Relaxed structures from a DFT study of the etch step (*Ge)2(*GeH)GeH + N2O(g) → (*Ge)2GeH-O-*GeH + N2(g) (N2O inserting O into the Ge-Ge dimer bond) on Ge(100)-(2×1), with one H on each dimer atom

They can include metastable forms, forms that only their symmetry keeps from distorting, and reference structures, such as a clean host or a free molecule. Many lattices were held, and may come from another functional. Learned potentials proposed many of the starting structures, and made any amorphous part.

A slab (56 Ge, 24 H, 2 N and 1 O atoms), relaxed in r2SCAN+rVV10 with the first 32 atoms held:
83
Lattice="11.3135 0 0 0 11.3135 0 0 0 27.5" pbc="T T F"
H 3.677 0.849 6.007
H 9.331 0.846 6
H 4.808 1.98 6.007
H 10.467 1.982 6
H 0.846 3.674 6
H 6.505 3.677 6.007
H 1.982 4.811 6
H 7.637 4.808 6.007
H 3.674 6.503 6
H 9.334 6.505 6.007
H 4.811 7.639 6
H 10.465 7.637 6.007
H 0.849 9.334 6.007
H 6.503 9.331 6
H 1.98 10.465 6.007
H 7.639 10.467 6
Ge 2.828 0 6.937
Ge 8.485 0 6.937
Ge 0 2.828 6.937
Ge 5.657 2.828 6.937
Ge 2.828 5.657 6.937
Ge 8.485 5.657 6.937
Ge 0 8.485 6.937
Ge 5.657 8.485 6.937
Ge 1.414 1.414 8.352
Ge 7.071 1.414 8.352
Ge 4.243 4.243 8.352
Ge 9.899 4.243 8.352
Ge 1.414 7.071 8.352
Ge 7.071 7.071 8.352
Ge 4.243 9.899 8.352
Ge 9.899 9.899 8.352
Ge 11.291 0.024 9.762
Ge 8.506 2.808 9.764
Ge 2.806 2.851 9.764
Ge 0.022 5.634 9.762
Ge 5.634 5.681 9.762
Ge 2.851 8.464 9.764
Ge 8.464 8.506 9.765
Ge 5.679 11.291 9.762
Ge 4.243 1.414 11.092
Ge 7.069 4.245 11.094
Ge 9.9 7.068 11.095
Ge 1.414 9.902 11.092
Ge 9.899 1.416 11.264
Ge 1.413 4.243 11.265
Ge 4.244 7.072 11.265
Ge 7.071 9.9 11.264
Ge 2.828 0.002 12.459
Ge 5.655 2.83 12.458
Ge 8.484 5.656 12.465
Ge 0.002 8.485 12.456
Ge 8.484 0.002 12.727
Ge 11.31 2.83 12.731
Ge 2.827 5.659 12.725
Ge 5.657 8.487 12.731
Ge 1.495 1.333 14.022
Ge 6.988 1.499 14.019
Ge 4.32 4.16 14.018
Ge 9.814 4.324 14.032
Ge 7.154 6.992 14.027
Ge 1.331 7.153 14.019
Ge 9.984 9.821 14.015
Ge 4.16 9.984 14.022
Ge 5.127 0.533 15.285
Ge 3.357 2.299 15.286
Ge 7.952 3.354 15.292
Ge 6.185 5.122 15.278
Ge 10.787 6.189 15.289
Ge 9.022 7.961 15.281
Ge 2.299 9.014 15.284
Ge 0.53 10.783 15.285
H 5.512 0.157 16.735
H 2.975 2.683 16.735
H 8.32 2.959 16.732
H 5.782 5.495 16.72
H 11.182 5.816 16.735
H 8.64 8.367 16.726
H 2.683 8.631 16.733
H 0.146 11.16 16.735
N 8.453 5.643 18.251
N 7.749 6.445 18.619
O 7.012 7.286 18.996

A slab (56 Ge, 24 H, 2 N and 1 O atoms), relaxed in r2SCAN+rVV10 with the first 32 atoms held:
83
Lattice="11.3135 0 0 0 11.3135 0 0 0 27.5" pbc="T T F"
H 3.677 0.849 6.007
H 9.331 0.846 6
H 4.808 1.98 6.007
H 10.467 1.982 6
H 0.846 3.674 6
H 6.505 3.677 6.007
H 1.982 4.811 6
H 7.637 4.808 6.007
H 3.674 6.503 6
H 9.334 6.505 6.007
H 4.811 7.639 6
H 10.465 7.637 6.007
H 0.849 9.334 6.007
H 6.503 9.331 6
H 1.98 10.465 6.007
H 7.639 10.467 6
Ge 2.828 0 6.937
Ge 8.485 0 6.937
Ge 0 2.828 6.937
Ge 5.657 2.828 6.937
Ge 2.828 5.657 6.937
Ge 8.485 5.657 6.937
Ge 0 8.485 6.937
Ge 5.657 8.485 6.937
Ge 1.414 1.414 8.352
Ge 7.071 1.414 8.352
Ge 4.243 4.243 8.352
Ge 9.899 4.243 8.352
Ge 1.414 7.071 8.352
Ge 7.071 7.071 8.352
Ge 4.243 9.899 8.352
Ge 9.899 9.899 8.352
Ge 11.29 0.024 9.761
Ge 2.816 2.846 9.765
Ge 8.509 2.805 9.764
Ge 0.013 5.637 9.762
Ge 5.632 5.682 9.763
Ge 2.851 8.464 9.763
Ge 8.467 8.497 9.765
Ge 5.676 11.301 9.762
Ge 4.259 1.429 11.116
Ge 7.071 4.244 11.09
Ge 9.886 7.055 11.116
Ge 1.414 9.901 11.089
Ge 1.413 4.243 11.24
Ge 7.07 9.899 11.24
Ge 9.901 1.414 11.264
Ge 4.241 7.073 11.266
Ge 2.83 0.003 12.457
Ge 5.681 2.852 12.494
Ge 8.463 5.634 12.497
Ge 11.312 8.485 12.455
Ge 0.015 2.833 12.712
Ge 2.809 5.655 12.708
Ge 5.659 8.503 12.713
Ge 8.482 11.297 12.709
Ge 1.498 1.334 14.017
Ge 6.998 1.463 14.02
Ge 4.29 4.171 14.017
Ge 9.85 4.319 14.027
Ge 7.146 7.021 14.023
Ge 1.329 7.155 14.015
Ge 9.983 9.818 14.014
Ge 4.161 9.987 14.018
Ge 5.121 0.531 15.29
Ge 3.355 2.296 15.287
Ge 10.788 6.198 15.292
Ge 9.021 7.964 15.288
Ge 2.299 9.015 15.278
Ge 0.53 10.786 15.28
Ge 8.232 3.078 15.381
Ge 5.906 5.404 15.379
O 7.055 4.227 16.101
H 8.873 2.433 16.624
H 5.267 6.048 16.625
H 5.504 0.149 16.738
H 2.972 2.681 16.734
H 11.181 5.821 16.738
H 8.637 8.354 16.734
H 2.681 8.631 16.727
H 0.145 11.168 16.728
N 8.66 5.251 18.512
N 7.925 6.016 18.791

A slab (56 Ge, 24 H, 2 N and 1 O atoms), relaxed in r2SCAN+rVV10 with the first 32 atoms held:
83
Lattice="11.3135 0 0 0 11.3135 0 0 0 27.5" pbc="T T F"
H 3.677 0.849 6.007
H 9.331 0.846 6
H 4.808 1.98 6.007
H 10.467 1.982 6
H 0.846 3.674 6
H 6.505 3.677 6.007
H 1.982 4.811 6
H 7.637 4.808 6.007
H 3.674 6.503 6
H 9.334 6.505 6.007
H 4.811 7.639 6
H 10.465 7.637 6.007
H 0.849 9.334 6.007
H 6.503 9.331 6
H 1.98 10.465 6.007
H 7.639 10.467 6
Ge 2.828 0 6.937
Ge 8.485 0 6.937
Ge 0 2.828 6.937
Ge 5.657 2.828 6.937
Ge 2.828 5.657 6.937
Ge 8.485 5.657 6.937
Ge 0 8.485 6.937
Ge 5.657 8.485 6.937
Ge 1.414 1.414 8.352
Ge 7.071 1.414 8.352
Ge 4.243 4.243 8.352
Ge 9.899 4.243 8.352
Ge 1.414 7.071 8.352
Ge 7.071 7.071 8.352
Ge 4.243 9.899 8.352
Ge 9.899 9.899 8.352
Ge 11.287 0.025 9.762
Ge 8.505 2.808 9.765
Ge 2.808 2.85 9.765
Ge 0.022 5.635 9.763
Ge 5.631 5.681 9.762
Ge 2.849 8.464 9.763
Ge 8.461 8.51 9.763
Ge 5.679 11.292 9.763
Ge 4.245 1.415 11.098
Ge 7.069 4.247 11.095
Ge 9.9 7.074 11.091
Ge 1.411 9.902 11.09
Ge 9.895 1.414 11.265
Ge 1.413 4.242 11.265
Ge 4.239 7.07 11.263
Ge 7.068 9.901 11.265
Ge 2.825 0 12.457
Ge 5.657 2.832 12.467
Ge 8.485 5.662 12.458
Ge 11.31 8.489 12.46
Ge 8.48 0.003 12.732
Ge 11.311 2.828 12.726
Ge 2.825 5.657 12.731
Ge 5.654 8.484 12.724
Ge 1.493 1.332 14.019
Ge 6.989 1.501 14.032
Ge 4.322 4.162 14.03
Ge 9.818 4.33 14.016
Ge 7.148 6.989 14.019
Ge 1.328 7.155 14.022
Ge 9.978 9.822 14.022
Ge 4.157 9.978 14.014
Ge 5.118 0.526 15.279
Ge 3.352 2.297 15.287
Ge 7.955 3.373 15.282
Ge 6.184 5.134 15.292
Ge 10.779 6.19 15.286
Ge 9.01 7.958 15.281
Ge 2.295 9.018 15.283
Ge 0.527 10.786 15.286
H 5.492 0.109 16.723
H 2.961 2.669 16.735
H 8.37 3.001 16.72
H 5.815 5.524 16.734
H 11.159 5.806 16.735
H 8.628 8.339 16.732
H 2.681 8.637 16.732
H 0.148 11.169 16.736
O 5.718 2.754 18.033
N 6.48 2.003 18.539
N 7.207 1.286 19.016

A slab (56 Ge, 24 H, 2 N and 1 O atoms), relaxed in r2SCAN+rVV10 with the first 32 atoms held:
83
Lattice="11.3135 0 0 0 11.3135 0 0 0 27.5" pbc="T T F"
H 3.677 0.849 6.007
H 9.331 0.846 6
H 4.808 1.98 6.007
H 10.467 1.982 6
H 0.846 3.674 6
H 6.505 3.677 6.007
H 1.982 4.811 6
H 7.637 4.808 6.007
H 3.674 6.503 6
H 9.334 6.505 6.007
H 4.811 7.639 6
H 10.465 7.637 6.007
H 0.849 9.334 6.007
H 6.503 9.331 6
H 1.98 10.465 6.007
H 7.639 10.467 6
Ge 2.828 0 6.937
Ge 8.485 0 6.937
Ge 0 2.828 6.937
Ge 5.657 2.828 6.937
Ge 2.828 5.657 6.937
Ge 8.485 5.657 6.937
Ge 0 8.485 6.937
Ge 5.657 8.485 6.937
Ge 1.414 1.414 8.352
Ge 7.071 1.414 8.352
Ge 4.243 4.243 8.352
Ge 9.899 4.243 8.352
Ge 1.414 7.071 8.352
Ge 7.071 7.071 8.352
Ge 4.243 9.899 8.352
Ge 9.899 9.899 8.352
Ge 11.289 0.026 9.761
Ge 8.506 2.809 9.764
Ge 2.804 2.852 9.763
Ge 0.02 5.636 9.763
Ge 5.633 5.682 9.763
Ge 2.85 8.464 9.763
Ge 8.462 8.507 9.764
Ge 5.678 11.292 9.762
Ge 4.242 1.415 11.091
Ge 7.07 4.246 11.095
Ge 9.898 7.07 11.096
Ge 1.414 9.903 11.089
Ge 9.898 1.417 11.263
Ge 1.412 4.243 11.265
Ge 4.244 7.072 11.265
Ge 7.07 9.899 11.264
Ge 2.827 0.004 12.458
Ge 5.652 2.833 12.457
Ge 8.481 5.66 12.467
Ge 11.311 8.492 12.455
Ge 8.483 0.003 12.724
Ge 11.311 2.831 12.73
Ge 2.829 5.659 12.724
Ge 5.656 8.486 12.732
Ge 1.496 1.335 14.021
Ge 6.985 1.497 14.013
Ge 4.326 4.166 14.021
Ge 9.816 4.325 14.029
Ge 7.153 6.991 14.034
Ge 1.333 7.159 14.012
Ge 9.98 9.822 14.017
Ge 4.16 9.986 14.021
Ge 5.126 0.536 15.284
Ge 3.358 2.304 15.283
Ge 7.944 3.358 15.279
Ge 6.182 5.129 15.295
Ge 10.787 6.197 15.28
Ge 9.018 7.964 15.288
Ge 2.293 9.022 15.28
Ge 0.524 10.79 15.285
H 5.512 0.154 16.732
H 2.977 2.682 16.733
H 8.316 2.945 16.717
H 5.792 5.498 16.737
H 11.207 5.822 16.722
H 8.648 8.355 16.736
H 2.673 8.635 16.729
H 0.143 11.171 16.735
O 8.579 5.586 18.057
N 9.339 4.818 18.538
N 10.067 4.082 18.987

A slab (56 Ge, 24 H, 2 N and 1 O atoms), relaxed in r2SCAN+rVV10 with the first 32 atoms held:
83
Lattice="11.3135 0 0 0 11.3135 0 0 0 27.5" pbc="T T F"
H 3.677 0.849 6.007
H 9.331 0.846 6
H 4.808 1.98 6.007
H 10.467 1.982 6
H 0.846 3.674 6
H 6.505 3.677 6.007
H 1.982 4.811 6
H 7.637 4.808 6.007
H 3.674 6.503 6
H 9.334 6.505 6.007
H 4.811 7.639 6
H 10.465 7.637 6.007
H 0.849 9.334 6.007
H 6.503 9.331 6
H 1.98 10.465 6.007
H 7.639 10.467 6
Ge 2.828 0 6.937
Ge 8.485 0 6.937
Ge 0 2.828 6.937
Ge 5.657 2.828 6.937
Ge 2.828 5.657 6.937
Ge 8.485 5.657 6.937
Ge 0 8.485 6.937
Ge 5.657 8.485 6.937
Ge 1.414 1.414 8.352
Ge 7.071 1.414 8.352
Ge 4.243 4.243 8.352
Ge 9.899 4.243 8.352
Ge 1.414 7.071 8.352
Ge 7.071 7.071 8.352
Ge 4.243 9.899 8.352
Ge 9.899 9.899 8.352
Ge 11.29 0.023 9.762
Ge 2.809 2.849 9.765
Ge 8.507 2.806 9.765
Ge 0.026 5.632 9.763
Ge 5.633 5.679 9.762
Ge 2.85 8.462 9.764
Ge 8.463 8.508 9.764
Ge 5.681 11.291 9.762
Ge 4.244 1.411 11.096
Ge 7.067 4.241 11.094
Ge 9.901 7.069 11.09
Ge 1.413 9.901 11.092
Ge 9.902 1.415 11.265
Ge 1.417 4.241 11.266
Ge 4.243 7.069 11.265
Ge 7.072 9.903 11.266
Ge 5.659 2.824 12.467
Ge 8.487 5.655 12.456
Ge 0.002 8.484 12.459
Ge 2.828 11.311 12.461
Ge 8.488 0.002 12.732
Ge 0.002 2.827 12.729
Ge 2.831 5.655 12.733
Ge 5.657 8.486 12.724
Ge 1.494 1.328 14.022
Ge 6.994 1.496 14.033
Ge 4.326 4.157 14.03
Ge 9.818 4.323 14.02
Ge 7.155 6.989 14.014
Ge 1.334 7.152 14.022
Ge 9.984 9.816 14.023
Ge 4.163 9.98 14.022
Ge 5.131 0.522 15.294
Ge 3.359 2.287 15.285
Ge 7.961 3.361 15.292
Ge 6.196 5.128 15.28
Ge 10.784 6.185 15.284
Ge 9.015 7.953 15.282
Ge 2.301 9.013 15.287
Ge 0.531 10.78 15.291
H 5.503 0.129 16.741
H 2.95 2.666 16.73
H 8.355 2.992 16.732
H 5.823 5.542 16.717
H 11.165 5.804 16.734
H 8.63 8.333 16.732
H 2.683 8.631 16.736
H 0.15 11.164 16.74
O 5.639 2.871 18.043
N 4.899 3.632 18.565
N 4.192 4.361 19.056

A slab (56 Ge, 24 H and 1 O atoms), relaxed in r2SCAN+rVV10 with the first 32 atoms held:
81
Lattice="11.3135 0 0 0 11.3135 0 0 0 27.5" pbc="T T F"
H 3.677 0.849 6.007
H 9.331 0.846 6
H 4.808 1.98 6.007
H 10.467 1.982 6
H 0.846 3.674 6
H 6.505 3.677 6.007
H 1.982 4.811 6
H 7.637 4.808 6.007
H 3.674 6.503 6
H 9.334 6.505 6.007
H 4.811 7.639 6
H 10.465 7.637 6.007
H 0.849 9.334 6.007
H 6.503 9.331 6
H 1.98 10.465 6.007
H 7.639 10.467 6
Ge 2.828 0 6.937
Ge 8.485 0 6.937
Ge 0 2.828 6.937
Ge 5.657 2.828 6.937
Ge 2.828 5.657 6.937
Ge 8.485 5.657 6.937
Ge 0 8.485 6.937
Ge 5.657 8.485 6.937
Ge 1.414 1.414 8.352
Ge 7.071 1.414 8.352
Ge 4.243 4.243 8.352
Ge 9.899 4.243 8.352
Ge 1.414 7.071 8.352
Ge 7.071 7.071 8.352
Ge 4.243 9.899 8.352
Ge 9.899 9.899 8.352
Ge 11.292 0.022 9.76
Ge 2.817 2.846 9.765
Ge 8.51 2.804 9.763
Ge 0.013 5.638 9.762
Ge 5.633 5.681 9.763
Ge 2.851 8.462 9.763
Ge 8.467 8.497 9.765
Ge 5.676 11.301 9.762
Ge 4.258 1.427 11.117
Ge 7.071 4.242 11.089
Ge 9.885 7.055 11.116
Ge 1.414 9.9 11.09
Ge 1.413 4.242 11.239
Ge 7.071 9.898 11.24
Ge 9.902 1.411 11.263
Ge 4.242 7.071 11.265
Ge 2.831 0 12.458
Ge 5.682 2.85 12.495
Ge 8.462 5.632 12.494
Ge 0 8.481 12.456
Ge 0.016 2.83 12.71
Ge 2.812 5.651 12.709
Ge 5.662 8.5 12.711
Ge 8.484 11.295 12.709
Ge 1.499 1.333 14.016
Ge 7 1.462 14.022
Ge 4.295 4.168 14.022
Ge 9.849 4.315 14.021
Ge 7.147 7.019 14.023
Ge 1.332 7.15 14.015
Ge 9.984 9.814 14.014
Ge 4.163 9.982 14.016
Ge 5.123 0.525 15.29
Ge 3.356 2.292 15.29
Ge 10.788 6.189 15.287
Ge 9.025 7.958 15.287
Ge 2.302 9.011 15.277
Ge 0.532 10.783 15.276
Ge 8.233 3.08 15.382
Ge 5.911 5.403 15.382
O 7.071 4.241 16.11
H 8.88 2.433 16.623
H 5.264 6.051 16.621
H 5.506 0.138 16.737
H 2.973 2.677 16.738
H 11.172 5.805 16.735
H 8.64 8.343 16.734
H 2.683 8.63 16.726
H 0.147 11.164 16.724
